Calculated properties

compound	symmetry	case	functional	remark	result	experiment
rhombohedral CCdSiTe	R3m	-	r²SCAN	-	density of states N(E) averaged over approximately EF ± 0.2 eV 0.124 states/eV per atom	-
orthorhombic Pd3Ti2	Cmcm	Ag substituting for Pd (next to 4 Pd and 8 Ti), Ag doping level: 16.7%	SCAN	-	density of states N(E) averaged over approximately EF ± 0.4 eV 0.714 states/eV per atom	-
Al5InN2P4	Pm	-	TPSS	doubtful: it includes the strain energy of another functional's geometry	enthalpy of mixing ΔH_mix from the Pm end members In3NP2 and Al3NP2 17.63 meV/atom	-
trigonal AlBN2	P3m1	(11-20) surface plane, slab thickness = 7.1 Å	r²SCAN	doubtful: it includes the strain energy of another functional's geometry	surface energy γ 1.21 J m⁻²	-
monoclinic Ge5STe4	Cm	(010) surface plane, slab thickness = 8.1 Å	r²SCAN	-	electron affinity χ 3.99 eV	-
trigonal Ge3Sn	P3m1	Ga substituting for Ge (site 3 of 9), 1/27 substitution	GGA-PBE	doubtful: it includes the strain energy of another functional's geometry	substitutional energy -0.11 eV	-
monoclinic CoP2	P2_1/c	(010) surface plane, slab thickness = 5.5 Å	GGA-PBE	-	surface energy γ 1.49 J m⁻²	-
lautite (AsCuS)	Pnma	(001) surface plane, slab thickness = 10.7 Å	PBE+D4	-	density of states N(E) averaged over approximately EF ± 0.2 eV 0.422 states/eV per atom	-
SiGe	P63mc	neutral Li interstitial, 32-atom cell	RPBE	-	computed widest band gap in the vicinity of the Fermi level 0.326 eV; computed E_LUMO − E_HOMO 0.000 eV	Si0.5Ge0.5 (alloy, amorphous): optical gap = 1.43 eV (film, hydrogenated a-Si,Ge:H, about 50 at.% Ge, magnetron sputtered, Tauc plot)
rhombohedral C2TaTi	R-3m	W substituting for Ta, 1/8 substitution	GGA-PBEsol	-	unit-cell edge length a 3.090 Å; c lattice constant 30.18 Å; average nearest-neighbor distance at the 6-coordinate dopant site 2.181 Å; atomic volume change ΔΩ/Ω0 -0.506 %	-
CoCuAl2	P4/mmm	(110) surface, 8.2 Å film	vdW-DF-cx	-	density of states N(E) averaged over approximately EF ± 0.2 eV 0.524 states/eV per atom; spin polarization near EF -8.39 %; largest local magnetic moment (spin contribution) 0.428 Bohr magnetons	-
thenardite (Na2O4S)	-	N substituting for O, 1/16 substitution	r²SCAN+rVV10	-	net spin magnetisation per cell 1 Bohr magnetons; largest local magnetic moment (spin contribution) 0.458 Bohr magnetons	-
rhombohedral AlGa4P5	R3m	(11-20) surface plane, slab thickness = 3.8 Å	GGA-PBEsol	-	computed bandgap 1.83 eV	-
orthorhombic SiTi2Zn	Pmmm	-	PET-OMat-S (machine-learned potential)	-	lowest zone-centre optic mode frequency (negative when imaginary) 121.2 1/cm	-
trigonal CNNb4S2	P-3m1	(11-20) surface plane, slab thickness = 6.6 Å	GGA-PBE	-	workfunction 3.98 eV	-
Mo3S4Se2	-	neutral S-on-Se antisite (site 2 of 2) in a sheet, 27-atom cell	GGA-PBEsol	-	distance between the outermost atomic planes 3.457 Å; average outward displacement of the defect's nearest neighbors -0.007 Å; largest atomic shift in the host crystal 0.039 Å	-
tetragonal CaCrO4	I4_1/amd	-	r²SCAN	-	hole effective mass (harmonic mean over directions) 4.654 m0	-
SrRuO3	Cmcm	neutral Sr vacancy, 30-atom cell, from the pure elements	GGA-PBE	-	E_f 4.98 eV	-
NbSSe	P-3m1	Cl substituting for Se, 1 in 8	GGA-PBE	doubtful: it includes the strain energy of another functional's geometry	substitutional energy -0.98 eV	-
orthorhombic HfSi4Ti	Amm2	-	PET-MAD-S 1.6 (machine-learned potential)	-	V/N 15.1 A^3/atom	-
hexagonal BNb2P	P6_3/mmc	-	PET-MAD-S 1.6 (machine-learned potential)	-	polycrystalline shear modulus in the Voigt-Reuss-Hill approximation 132.3 GPa; VRH Young's modulus 322.8 GPa; elastic constant C11 321.2 GPa; elastic constant C12 96.12 GPa; elastic constant C13 134.4 GPa; elastic constant C33 364.2 GPa	-
monoclinic MoSi4W	C2/m	(100) surface plane, slab thickness = 3.9 Å	SevenNet-0 (machine-learned potential)	-	surface energy γ 1.55 J m⁻²	-
rhombohedral RhTi	R-3m	(11-20) surface plane, slab thickness = 10.2 Å	GGA-PBE	doubtful: it includes the strain energy of another functional's geometry	surface energy γ 1.76 J m⁻²	-
tetragonal Al5AsP4	I-4	-	revPBE	doubtful	effective mass of electrons 0.33 m0	-